Calculated properties

r2SCAN gives D022 VPt3 (+0.75% [110] uniaxial strain) an avg. transverse strain ε_T of -0.193 %.
r2SCAN gives hcp elemental ruthenium in P6_3/mmc, No. 194 (-1% [1-100] uniaxial strain) an avg. transverse strain ε_T of 0.235 %.